Computed values

DFT-HSE06 gives C on B's site next to C on B's site in BN [F-43m] (charge -1, spin 1/2, about C1 symmetry, nucleus: B with 4 N at 1.47 to 1.58 Å, 2.86 Å from the atom with the most spin) (remark: this charge is never the stable one; in a test radical the isotropic part was over 25% off the all-electron value) an isotropic ¹¹B hyperfine coupling constant of -8.95 MHz and an A_dip(¹¹B) (A∥ = A_iso + 2A_dip) of 1.57 MHz.